Simulation summary

NH4CaBr3 (Pnma, No. 62); r2SCAN + spin-orbit coupling; valence spin splitting 0.00 meV; valence spin splitting coefficient α 0.00 eV Å; conduction spin splitting 0.00 meV; conduction spin splitting coefficient α 0.00 eV Å
LiGeTaO5 (C2/c, No. 15); r2SCAN + spin-orbit coupling; valence spin splitting 0.00 meV; valence spin splitting coefficient α 0.00 eV Å; conduction spin splitting 0.00 meV; conduction spin splitting coefficient α 0.00 eV Å
C15H13NO5S (P-1, No. 2); r2SCAN + spin-orbit coupling; valence spin splitting 0.00 meV; valence spin splitting coefficient α 0.00 eV Å; conduction spin splitting 0.00 meV; conduction spin splitting coefficient α 0.00 eV Å
KCa2Ta3O10 (P4/mmm); r2SCAN + spin-orbit coupling; valence spin splitting 0.00 meV; valence spin splitting coefficient α 0.00 eV Å; conduction spin splitting 0.00 meV; conduction spin splitting coefficient α 0.00 eV Å
C2H2Cu3I2N3 (P2/c, No. 13); r2SCAN + spin-orbit coupling; valence spin splitting 0.00 meV; valence spin splitting coefficient α 0.00 eV Å; conduction spin splitting 0.00 meV; conduction spin splitting coefficient α 0.00 eV Å
calcium indium phosphide CaIn2P2 (R-3m, No. 166); r2SCAN + spin-orbit coupling; valence spin splitting 0.00 meV; valence spin splitting coefficient α 0.00 eV Å; conduction spin splitting 0.00 meV; conduction spin splitting coefficient α 0.00 eV Å
K2AcScTe4 (P2/m); r2SCAN + spin-orbit coupling; valence spin splitting 0.00 meV; valence spin splitting coefficient α 0.00 eV Å; conduction spin splitting 0.00 meV; conduction spin splitting coefficient α 0.00 eV Å
monoclinic double perovskite Sr2YNbO6; r2SCAN + spin-orbit coupling; valence spin splitting 0.00 meV; valence spin splitting coefficient α 0.00 eV Å; conduction spin splitting 0.00 meV; conduction spin splitting coefficient α 0.00 eV Å
Rb2InP2S7 (C2/m); r2SCAN + spin-orbit coupling; valence spin splitting 0.00 meV; valence spin splitting coefficient α 0.00 eV Å; conduction spin splitting 0.00 meV; conduction spin splitting coefficient α 0.00 eV Å
cesium magnesium bromide Cs2Mg3Br8 (C2/m, No. 12); r2SCAN + spin-orbit coupling; valence spin splitting 0.00 meV; valence spin splitting coefficient α 0.00 eV Å; conduction spin splitting 0.00 meV; conduction spin splitting coefficient α 0.00 eV Å
CsScPo2 (P6_3/mmc, No. 194); r2SCAN + spin-orbit coupling; valence spin splitting 0.00 meV; valence spin splitting coefficient α 0.00 eV Å; conduction spin splitting 0.00 meV; conduction spin splitting coefficient α 0.00 eV Å
C8H12Cl4N4S2Zn (P-1, No. 2); r2SCAN + spin-orbit coupling; valence spin splitting 0.00 meV; valence spin splitting coefficient α 0.00 eV Å; conduction spin splitting 0.00 meV; conduction spin splitting coefficient α 0.00 eV Å